We ran LAK on HfB₁₂ (space group Fm3̄m, cubic) and found that its E_form is -0.19 eV atom⁻¹.

We ran HSE on SrPbCo₄C₄ (space group I422, tetragonal) and found that its E_form is 0.73 eV atom⁻¹.

We ran LDA on Ag₃HgSe₂ (space group R32, rhombohedral) and found that its E_form is 0.04 eV atom⁻¹.

We ran GGA-PBEsol on TiHfMn₄ (space group P3̄m1, trigonal) and found that its E_form is -0.31 eV atom⁻¹.

When Y₂Co₃RhB₄C₂ (space group C222, orthorhombic) is calculated with HSE (remark: doubtful: it includes the strain energy of another functional's geometry), the E_form is -0.37 eV atom⁻¹.

We ran r²SCAN on KScSSe (space group R3m) and found that its E_form is -1.96 eV atom⁻¹.

We ran vdW-DF-C09 on Hf₂SnS₄Te₂ (space group P3m1, trigonal) (remark: doubtful: it includes the strain energy of another functional's geometry) and found that its E_form is -1.17 eV atom⁻¹.

When BaAg₂SnTeS₂Se (space group P1, triclinic) is calculated with MS1, the E_form is -0.73 eV atom⁻¹.

We ran LDA on Na2ZrTeO6 (space group R-3) (remark: doubtful: it includes the strain energy of another functional's geometry) and found that its E_form is -2.40 eV atom⁻¹.

When Mg₄La₂NdPd₄ (space group Immm, orthorhombic) is calculated with GGA-PBEsol, the E_form is -0.56 eV atom⁻¹.

When C₅H₃At₂N (space group Fmm2, orthorhombic) is calculated with HSE06+D3(BJ), the E_form is 0.11 eV atom⁻¹.

When HgTl₂PbBr₄ (space group C2/m, monoclinic) is calculated with rev-vdW-DF2 (remark: doubtful: it includes the strain energy of another functional's geometry), the E_form is -0.94 eV atom⁻¹.